Compound & Theory & Theoretical lowest vertical gap relative to Eg at the mTASK level [eV] \\
\hline
cubic BaSnO3 & mTASK & 0.48 \\